First-principles data

crystal	functional	remark	formation energy [eV/atom]
melt-quenched amorphous Se₀.₄₉As₀.₄₁Ge₀.₁	r²SCAN+D3	a learned potential made the glass	-0.047
melt-quenched amorphous Se₀.₇₆Ge₀.₁₂Sb₀.₁₂	r²SCAN+D3	a learned potential made the glass	-0.092
amorphous Al39Si36Sr25 oxide	r²SCAN	a learned potential made the glass	-3.135
amorphous 58SiO₂·42SrO	r²SCAN	a learned potential made the glass	-3.112